[r2SCAN] SrTiTeO6 (P312), absolute temperature 300 K: cubic forces at classical thermal displacements percent of harmonic = 14, four phonon percent of heat carrying phonons scattering = 5, tunnelling percent of conductivity = 3
[r²SCAN+U] NiGa(BO3)2 (P-1): mean on site force constant (Ni) = 356 N/m, mean on site force constant (Ga) = 237 N/m, mean on site force constant (B) = 596 N/m, mean on site force constant (O) = 355 N/m